Task: estimate the HSE06+D3 result for AgCuGeTe4Zn (I-4).
Answer: magnetic moment per atom 0.00 μB per atom

Q: What does r2SCAN give for C6TaTi5 (C2/m)?
A: The magnetic moment per atom is 0.00 μB per atom.

Task: estimate the r2SCAN result for La2NiO6Rh (P2_1/c).
Answer: magnetic moment per atom 0.00 μB per atom

Q: What does r2SCAN give for Mg5Tl3 (Cmmm)?
A: The magnetic moment per atom is 0.00 μB per atom.

Q: What does r2SCAN give for BiTh (Pm-3m)?
A: The magnetic moment per atom is 0.39 μB per atom.

Q: What does optB86b-vdW give for Ge2Se3 (P21/c)?
A: The magnetic moment per atom is 0.00 μB per atom.

Q: What does r2SCAN give for CsDyS2 (P6_3/mmc) (remark: 4f moments left out)?
A: The magnetic moment per atom is 0.00 μB per atom.

Task: estimate the r2SCAN+rVV10 result for BiO3Zn (R3).
Answer: magnetic moment per atom 0.00 μB per atom

Task: estimate the r2SCAN result for Cd3Cu (P4_2/mnm).
Answer: magnetic moment per atom 0.00 μB per atom

Task: estimate the r2SCAN+rVV10 result for HfSSe2 (P-1).
Answer: magnetic moment per atom 0.00 μB per atom

Task: estimate the r2SCAN result for Al2Cu4Y (I4/mmm).
Answer: magnetic moment per atom 0.00 μB per atom

Task: estimate the rev-vdW-DF2 result for Cl2Li5PSe4 (Amm2).
Answer: magnetic moment per atom 0.00 μB per atom

Q: What does r2SCAN give for K2NiF4-type CoO4Sr2 (remark: the magnetic order is undecided)?
A: The magnetic moment per atom is 0.29 μB per atom.

Q: What does r2SCAN give for AuGa (Pnma)?
A: The magnetic moment per atom is 0.00 μB per atom.

Task: estimate the r2SCAN+rVV10 result for MgS4Ta2 (P-3m1).
Answer: magnetic moment per atom 0.00 μB per atom

Q: What does r2SCAN give for hexagonal Sc3In (P63/mmc)?
A: The magnetic moment per atom is 0.47 μB per atom.
In experiments on Sc3In (P63/mmc), the saturation moment per atom is 0.03 μB.